compound  symmetry  case  method  result  measured
monoclinic barium scandium gold sulfide BaScAuS3  P2_1/m  -  DFT-r2SCAN  lattice constant a 8.078 Å; b lattice parameter 3.964 Å; c lattice constant 9.139 Å  -
cubic cuprous nitride  -  Co dopant on a Cu site, 1 in 24  DFT-r2SCAN  lattice constant a 3.787 Å; mean dopant–neighbour distance over the 2 closest atoms 1.872 Å; relative change in volume per atom -0.143 %  -
rhombohedral scandium cadmium tin oxide Sc2CdSnO6  R3  -  DFT-r2SCAN  lattice constant a 5.419 Å; c lattice constant 14.52 Å  -
tetragonal Nb-Sn compound NbSn2  I4/mcm  -  DFT-r2SCAN  lattice constant a 6.949 Å; c lattice constant 5.583 Å; theoretical density 8.138 g/cm³; mean nearest-neighbour (NN) spacing 2.903 Å; average distance between Nb and its 10 nearest neighbours 2.925 Å  NbSn2 (Fddd): density = 8.08 g/cm³
rhombohedral cesium rubidium tin oxide CsRbSn2O3  R-3m  -  DFT-r2SCAN  lattice constant a 6.139 Å; c lattice constant 16.15 Å  -
hexagonal yttrium germanide Y5Ge3  P6_3/mcm  Mg dopant on a Ge site, 1 in 12  DFT-r2SCAN  lattice constant a 8.540 Å; c lattice constant 6.465 Å; mean dopant–neighbour distance over the 11 closest atoms 3.279 Å; relative change in volume per atom 1.579 %  -
orthorhombic calcium tin sulfide Ca2SnS4  Pbam  -  DFT-r2SCAN  lattice constant a 7.079 Å; b lattice parameter 11.45 Å; c lattice constant 3.948 Å  -
B4 zinc(II) oxide  -  Zr dopant on a Zn site, 1 in 18  DFT-r2SCAN  lattice constant a 3.283 Å; c lattice constant 5.273 Å; mean dopant–neighbour distance over the 4 closest atoms 1.991 Å; relative change in volume per atom 3.546 %  -
hexagonal cobalt germanide Co5Ge3  P6_3/mcm  -  DFT-r2SCAN  lattice constant a 6.866 Å; c lattice constant 4.762 Å; theoretical density 8.755 g/cm³; mean nearest-neighbour (NN) spacing 2.340 Å; smallest interatomic separation 2.327 Å  -
L12 Ni3In  -  Ru dopant on an In site, 1 in 8  DFT-PBEsol  lattice constant a 3.663 Å; mean dopant–neighbour distance over the 12 closest atoms 2.507 Å; relative change in volume per atom -1.630 %  -
AuGa2  I4/mmm  Sn substituting for Ga, under -1% of biaxial strain in the (001) plane, 1 in 16  DFT-PBEsol  lattice constant a 4.258 Å; c lattice constant 6.302 Å; mean dopant–neighbour distance over the 4 closest atoms 2.715 Å; relative change in volume per atom 1.074 %  -
hexagonal La-Cu-Ga compound LaCu2Ga3  P6/mmm  -  DFT-r2SCAN  lattice constant a 5.416 Å; c lattice constant 4.086 Å  -
sodalite-type Mg4P6N12S  -  Ag dopant on a Mg site, 12.5% Ag  DFT-r2SCAN  lattice constant a 8.305 Å; mean dopant–neighbour distance over the 3 closest atoms 2.271 Å; relative change in volume per atom 0.722 %  -
pyrite-type stannic oxide  Pa-3  -  DFT-r2SCAN  lattice constant a 5.109 Å; theoretical density 7.506 g/cm³; mean nearest-neighbour (NN) spacing 2.087 Å; average distance between O and its 3 nearest neighbours 2.087 Å  SnO2 (tetragonal, P42/mnm): density = 6950 kg/m³ (293 K)
Nb4Mo5  I4/mmm  V substituting for Nb, 1 in 12  DFT-r2SCAN  lattice constant a 9.624 Å; c lattice constant 3.189 Å; mean dopant–neighbour distance over the 14 closest atoms 2.949 Å; relative change in volume per atom -0.987 %  -
tetragonal LaCu2Sb2Se2O4  I4/mmm  Co dopant on a Cu site, 1 in 8  r²SCAN+rVV10  lattice constant a 3.853 Å; c lattice constant 24.67 Å; mean dopant–neighbour distance over the 8 closest atoms 2.593 Å; relative change in volume per atom 0.252 %  -
monoclinic barium silver gold sulfide BaAgAuS2  C2/m  Cd dopant on an Au site, 1 in 6  DFT-r2SCAN  lattice constant a 5.934 Å; b lattice parameter 14.15 Å; c lattice constant 5.576 Å; mean dopant–neighbour distance over the 2 closest atoms 2.500 Å; relative change in volume per atom 0.126 %  -
CaLaPdAg  Pm  -  DFT-r2SCAN  lattice constant a 4.046 Å; b lattice parameter 4.468 Å; c lattice constant 6.113 Å; theoretical density 6.262 g/cm³; mean nearest-neighbour (NN) spacing 3.001 Å; average distance between Ag and its 9 nearest neighbours 3.101 Å  -
Ti2ZnN  P63/mmc  Si substituting for Zn, 25% Si  DFT-r2SCAN  lattice constant a 3.000 Å; c lattice constant 13.15 Å; mean dopant–neighbour distance over the 12 closest atoms 2.826 Å; relative change in volume per atom -1.444 %  -
monoclinic Cu-Al compound Cu4Al  P2_1/m  -  DFT-r2SCAN  lattice constant a 4.451 Å; b lattice parameter 4.183 Å; c lattice constant 6.766 Å; theoretical density 7.835 g/cm³; mean nearest-neighbour (NN) spacing 2.546 Å; angle β between the conventional lattice vectors a and c 108.9 degrees  -
trigonal radium gallium arsenide RaGaAs  P3m1  -  DFT-r2SCAN  lattice constant a 4.403 Å; c lattice constant 5.462 Å  -
trigonal Pt-Ni-Al compound Pt3NiAl5  P3m1  Ga dopant on an Al site (site 4 of 5), 1 in 20  DFT-PBEsol  lattice constant a 4.141 Å; c lattice constant 10.07 Å; mean dopant–neighbour distance over the 10 closest atoms 2.765 Å; relative change in volume per atom -0.004 %  -
L12 Ni3Sn  Pm-3m  Co dopant on a Ni site, 1 in 24  DFT-PBEsol  lattice constant a 3.678 Å; mean dopant–neighbour distance over the 12 closest atoms 2.597 Å; relative change in volume per atom -0.008 %  -
monoclinic ordered Ga0.5Al0.5P0.5Sb0.5  Cm  -  DFT-HSE06  lattice constant a 15.18 Å; b lattice parameter 4.094 Å; c lattice constant 7.099 Å; theoretical density 4.231 g/cm³; mean nearest-neighbour (NN) spacing 2.454 Å; angle β between the conventional lattice vectors a and c 117.5 degrees  -